Computed values

NiSe (No. 131) (+3% uniaxial strain along [001], other dimensions held) was studied in DFT (r2SCAN), where its minimum optical phonon frequency ω_min at the Γ point (imaginary modes negative) equals 131.8 1/cm.

Within PET-OMAD-S (machine-learned potential), SbAlNP (No. 156) is found to have a minimum optical phonon frequency ω_min at the Γ point (imaginary modes negative) of -25.62 1/cm.

γ-CuBr (No. 216) (-1% uniaxial strain along [111]) was studied in PBE+D3(BJ), where its minimum optical phonon frequency ω_min at the Γ point (imaginary modes negative) equals 150.4 1/cm.

Sr2SnMnO6 (No. 164) was studied in DFT (PBEsol) (remark: not the ground state), where its minimum optical phonon frequency ω_min at the Γ point (imaginary modes negative) equals -118.2 1/cm.

α-Co (No. 194) (at 5 GPa) was studied in DFT (PBEsol), where its minimum optical phonon frequency ω_min at the Γ point (imaginary modes negative) equals 169.5 1/cm.

Within DFT (PBEsol), a two-dimensional crystal of MoSTe (-1.5% biaxial strain in its plane) is found to have a minimum optical phonon frequency ω_min at the Γ point (imaginary modes negative) of 161.9 1/cm.

CrNbS4 (No. 65) was studied in PET-OMat-S (machine-learned potential), where its minimum optical phonon frequency ω_min at the Γ point (imaginary modes negative) equals 35.04 1/cm.

θ-TaN (P-6m2) (-1.5% biaxial strain in the (0001) plane) was studied in SevenNet-0 (machine-learned potential), where its minimum optical phonon frequency ω_min at the Γ point (imaginary modes negative) equals 430.6 1/cm.